First-principles data

| Crystal | Method | Remark | Energy change of the surface reaction, each species adsorbed on its own [eV] |
|---|---|---|---|
| scission of surface-bound CC(CF₃)O into surface-bound CF₃CO and a carbon adatom on Rh(100) | rev-vdW-DF2 | not checked against measurements | -1.20 |